- isolated Au adatom on Cu(100) under 1.5% biaxial tensile strain: transition-state theory on PBEsol with r2SCAN+rVV10's prefactor (remark: not checked against measurements) surface-diffusion hop rate per path, lowest-barrier direction, 25 °C 23 s⁻¹, surface-diffusion hop rate per path, lowest-barrier direction, 100 °C 3600 s⁻¹, surface-diffusion hop rate per path, lowest-barrier direction, 250 °C 1.2e+06 s⁻¹, surface-diffusion hop rate per path, lowest-barrier direction, 400 °C 2.9e+07 s⁻¹
- silicon nitride wet-etch step in which H2O cleaves the Si-N bond of the model cluster SiF3-NHSi(OH)3 in aqueous solution, associative pathway in pure water, 3 extra explicit H2O: ωB97M-V/C-PCM//B3LYP-D4 (remark: this method missed its lab check; the change with temperature is unreliable; ωB97M-V's Si-N barriers are far below those from measured etch rates) log10 of the pseudo-first-order Eyring rate constant per bond in s⁻¹ at 80 °C in pure water 7.5, log10 of the pseudo-first-order Eyring rate constant per bond in s⁻¹ at 160 °C in pure water 6.7
- product complex of the gas-phase reaction Al(CH3CH(CH3)O)(CH3)2 + Si(OH)3(Si(OH)3) → Al(CH3CH(CH3)O)(Si(OH)3)(CH3) + Si(OH)3(CH3), singlet; second reactant: a molecular model of an oxygen vacancy, which is an Si-Si bond; surface modeled: silica: ωB97X-D3(BJ) r_Si–C (bond formed during the reaction) 1.84 Å, Si-C MBO (bond formed on reaction) 1.22
- Al(iPr-amd)(CH3) adsorbed on Al/Cu-terminated θ-CuAl2(101), iPr-amd: N,N'-diisopropylacetamidinate: optB88-vdW//rev-vdW-DF2 (remark: the same calculation in rev-vdW-DF2 missed its lab check) formation energy relative to Al(s), CH4(g), NH3(g) and H2(g) 4.57 eV